First-principles data

* amorphous In-Zn-O with In:Zn = 1:5, O atom (of a hydroxyl; neighbours Zn at 1.97 Å (which has 4 O), Zn at 2.01 Å (4 O), Zn at 2.02 Å (4 O); H at 1.032 Å; 1.03 Å from the defect) at interstitial H (charge +1; as a hydroxyl; nearest metals Zn at 2.3 Å, Zn at 2.3 Å, Zn at 2.6 Å, Zn at 2.6 Å and Zn at 2.7 Å), convolved with a 1 eV broadening function, energies calibrated on the observed peak of ZnO: LAK with a full core hole on r²SCAN geometries (remark: such values missed their lab check; a learned potential made the glass) E_onset (O K-edge, σ = 0.25 Mb) 533.69 eV, E_centroid (O K-edge XAS, 528–548 eV) 539.85 eV, E_peak (O K-edge XAS, peak 1 of 3) 536.5 eV, position of the 2nd of 3 oxygen K-edge absorption peaks 538.8 eV, O K-edge absorption peak energy (3rd of 3 peaks) 541.0 eV
* amorphous Ga-Zn-O with Ga:Zn = 1:1, O atom (neighbours Ga at 1.81 Å (which has 4 O), Zn at 1.87 Å (4 O), Zn at 2.07 Å (5 O); 2.63 Å from the defect) at an O vacancy (charge +2; the missing O was bonded to 2 Ga and 2 Zn; nearest metals Ga at 2.2 Å, Zn at 2.4 Å, Zn at 2.5 Å, Ga at 2.6 Å and Ga at 3.2 Å), convolved with a 1 eV broadening function, energies calibrated on the observed peak of ZnO: LAK with a full core hole on r²SCAN geometries (remark: such values missed their lab check; a learned potential made the glass) E_onset (O K-edge, σ = 0.25 Mb) 531.40 eV, E_centroid (O K-edge XAS, 528–548 eV) 538.52 eV, E_peak (O K-edge XAS, peak 1 of 4) 534.8 eV, position of the 2nd of 4 oxygen K-edge absorption peaks 541.4 eV, O K-edge absorption peak energy (3rd of 4 peaks) 543.7 eV, position of the 4th of 4 absorption peaks at the O K edge 546.0 eV
* amorphous Ga-Zn-O with Ga:Zn = 1:5, O atom (neighbours Ga at 1.80 Å (which has 3 O), Ga at 1.86 Å (4 O), Zn at 1.99 Å (4 O); 2.76 Å from the defect) at an O vacancy (charge +2; the missing O was bonded to 2 Ga and 1 Zn; nearest metals Ga at 2.1 Å, Zn at 2.6 Å, Zn at 3.0 Å, Ga at 3.3 Å and Zn at 3.4 Å), convolved with a 1 eV broadening function, energies calibrated on the observed peak of ZnO: r²SCAN with a full core hole (remark: such values missed their lab check; a learned potential made the glass) E_onset (O K-edge, σ = 0.25 Mb) 531.96 eV, E_centroid (O K-edge XAS, 528–548 eV) 538.86 eV, E_peak (O K-edge XAS, peak 1 of 2) 533.2 eV, position of the 2nd of 2 oxygen K-edge absorption peaks 538.6 eV
* amorphous InGaZnO_x (In/Ga/Zn molar ratio 1/4/1), O atom (neighbours Ga at 1.83 Å (which has 4 O), Ga at 1.85 Å (4 O), In at 2.24 Å (5 O); 2.34 Å from the defect) at an O vacancy (charge +2; the missing O was bonded to 2 Ga and 1 Zn; nearest metals Ga at 2.1 Å, Ga at 2.4 Å, Ga at 2.8 Å, Ga at 3.0 Å and Zn at 3.2 Å), convolved with a 1 eV broadening function, energies calibrated on the observed peak of ZnO: r²SCAN with a full core hole (remark: such values missed their lab check; a learned potential made the glass) E_onset (O K-edge, σ = 0.25 Mb) 532.40 eV, E_centroid (O K-edge XAS, 528–548 eV) 538.33 eV, E_peak (O K-edge XAS, peak 1 of 2) 533.6 eV, position of the 2nd of 2 oxygen K-edge absorption peaks 537.8 eV
* amorphous In-Ga-Zn oxide (In:Ga:Zn = 2:3:1), O atom (neighbours Ga at 1.83 Å (which has 4 O), In at 2.11 Å (6 O), In at 2.19 Å (6 O)), defect-free, quenched sample 3, 1 eV broadening, energy scale calibrated to ZnO's measured peak: r²SCAN with a full core hole (remark: such values missed their lab check; a learned potential made the glass) E_onset (O K-edge, σ = 0.25 Mb) 531.82 eV, E_centroid (O K-edge XAS, 528–548 eV) 538.56 eV, E_peak (O K-edge XAS, peak 1 of 3) 533.6 eV, position of the 2nd of 3 oxygen K-edge absorption peaks 538.4 eV, O K-edge absorption peak energy (3rd of 3 peaks) 543.2 eV
* amorphous In-Ga-O with In:Ga = 1:1, O atom (of a hydroxyl; neighbours Ga at 1.90 Å (which has 5 O), In at 2.08 Å (5 O); H at 0.966 Å; 0.97 Å from the defect) at interstitial H (charge +1; as a hydroxyl; nearest metals In at 2.5 Å, Ga at 2.5 Å, Ga at 2.7 Å, Ga at 3.1 Å and Ga at 3.1 Å), convolved with a 1 eV broadening function, energies calibrated on the observed peak of ZnO: r²SCAN with half a core hole (remark: such values missed their lab check; a learned potential made the glass; includes a lasting rearrangement of the glass) E_onset (O K-edge, σ = 0.25 Mb) 534.25 eV, E_centroid (O K-edge XAS, 528–548 eV) 540.23 eV, E_peak (O K-edge XAS, peak 1 of 3) 536.8 eV, position of the 2nd of 3 oxygen K-edge absorption peaks 538.4 eV, O K-edge absorption peak energy (3rd of 3 peaks) 547.3 eV
* low-density amorphous InGaZnO4 (5.53 g/cm³), O atom (neighbours Zn at 1.98 Å (which has 5 O), Zn at 1.99 Å (4 O), Zn at 2.04 Å (4 O), In at 2.05 Å (5 O)), defect-free, melt-quenched sample 8, broadened by 1 eV, energy scale aligned to the experimental peak of ZnO: LAK with a full core hole on r²SCAN geometries (remark: such values missed their lab check; a learned potential made the glass) E_onset (O K-edge, σ = 0.25 Mb) 531.36 eV, E_centroid (O K-edge XAS, 528–548 eV) 538.45 eV, E_peak (O K-edge XAS, peak 1 of 4) 534.9 eV, position of the 2nd of 4 oxygen K-edge absorption peaks 536.5 eV, O K-edge absorption peak energy (3rd of 4 peaks) 538.4 eV, position of the 4th of 4 absorption peaks at the O K edge 544.4 eV
* amorphous In-Zn-O with In:Zn = 5:1, O atom (neighbours Zn at 2.06 Å (which has 5 O), In at 2.15 Å (5 O), In at 2.24 Å (6 O), In at 2.40 Å (5 O); 3.84 Å from the defect) at an O vacancy (charge 0; the missing O was bonded to 4 In; nearest metals In at 1.8 Å, In at 2.0 Å, In at 2.8 Å, In at 2.8 Å and In at 3.7 Å), convolved with a 1 eV broadening function, energies calibrated on the observed peak of ZnO: LAK with a full core hole on r²SCAN geometries (remark: such values missed their lab check; a learned potential made the glass; the structure isn't a minimum in HSE06; it may ionize in a larger cell; includes a lasting rearrangement of the glass) E_onset (O K-edge, σ = 0.25 Mb) 531.29 eV, E_centroid (O K-edge XAS, 528–548 eV) 538.24 eV, E_peak (O K-edge XAS, peak 1 of 3) 532.7 eV, position of the 2nd of 3 oxygen K-edge absorption peaks 534.2 eV, O K-edge absorption peak energy (3rd of 3 peaks) 535.9 eV
* amorphous Ga-Zn-O with Ga:Zn = 5:1, O atom (neighbours Ga at 1.85 Å (which has 4 O), Ga at 1.91 Å (5 O), Ga at 2.00 Å (5 O)), defect-free, melt-quenched sample 4, broadened by 1 eV, energy scale aligned to the experimental peak of ZnO: r²SCAN with half a core hole (remark: such values missed their lab check; a learned potential made the glass) E_onset (O K-edge, σ = 0.25 Mb) 533.04 eV, E_centroid (O K-edge XAS, 528–548 eV) 539.26 eV, E_peak (O K-edge XAS, peak 1 of 4) 535.1 eV, position of the 2nd of 4 oxygen K-edge absorption peaks 536.7 eV, O K-edge absorption peak energy (3rd of 4 peaks) 538.7 eV, position of the 4th of 4 absorption peaks at the O K edge 541.5 eV
* amorphous In-Zn-O with In:Zn = 1:2, O atom (neighbours Zn at 1.91 Å (which has 4 O), Zn at 1.96 Å (4 O), Zn at 2.00 Å (4 O), In at 2.18 Å (5 O)), defect-free, melt-quenched sample 1, broadened by 1 eV, energy scale aligned to the experimental peak of ZnO: r²SCAN with half a core hole (remark: such values missed their lab check; a learned potential made the glass) E_onset (O K-edge, σ = 0.25 Mb) 531.86 eV, E_centroid (O K-edge XAS, 528–548 eV) 538.83 eV, E_peak (O K-edge XAS, peak 1 of 2) 537.1 eV, position of the 2nd of 2 oxygen K-edge absorption peaks 547.1 eV
* amorphous InGaZnO_x (In/Ga/Zn molar ratio 3/2/1), O atom (neighbours Ga at 1.86 Å (which has 4 O), Ga at 1.93 Å (5 O), In at 2.28 Å (6 O), In at 2.37 Å (6 O)), defect-free, melt-quenched sample 8, broadened by 1 eV, energy scale aligned to the experimental peak of ZnO: r²SCAN with a full core hole (remark: such values missed their lab check; a learned potential made the glass) E_onset (O K-edge, σ = 0.25 Mb) 532.73 eV, E_centroid (O K-edge XAS, 528–548 eV) 538.56 eV, E_peak (O K-edge XAS, peak 1 of 2) 534.5 eV, position of the 2nd of 2 oxygen K-edge absorption peaks 536.5 eV
* amorphous Ga-Zn-O with Ga:Zn = 1:2, O atom (neighbours Ga at 1.86 Å (which has 4 O), Zn at 1.88 Å (4 O), Zn at 2.00 Å (4 O)), defect-free, melt-quenched sample 2, broadened by 1 eV, energy scale aligned to the experimental peak of ZnO: r²SCAN with a full core hole (remark: such values missed their lab check; a learned potential made the glass) E_onset (O K-edge, σ = 0.25 Mb) 532.14 eV, E_centroid (O K-edge XAS, 528–548 eV) 538.59 eV, E_peak (O K-edge XAS, peak 1 of 2) 536.3 eV, position of the 2nd of 2 oxygen K-edge absorption peaks 543.4 eV